With RPBE at r2SCAN's lattice, we obtain for the complex formed by a Sn atom occupying a Si lattice site and a native O interstitial in α-quartz SiO2 (q = -2, point group C1) a smallest bond length r(O–Si) at the defect centre of 1.786 Å.
With ωB97M-V/SMD//B3LYP-D4, we obtain for the oxidative attack of H2O2 together with HCl on the Si–Si bond of the silicon model cluster SiH(SiH3)2-SiH3 in water (3 additional explicit water molecules, 1 M preassociated etchant, single-step oxidation) (remark: this method missed its lab check) an electronic complexation energy (reactant complex minus separated reactants) of -17.6 kJ mol⁻¹, an electronic energy of the transition state relative to the separated reactants (2 Si-O bonds form, Si-Si breaks, O-O breaks and H transfer) of 92.5 kJ/mol and a product complex (PC) electronic energy relative to infinitely separated reactants of -516.6 kJ mol⁻¹.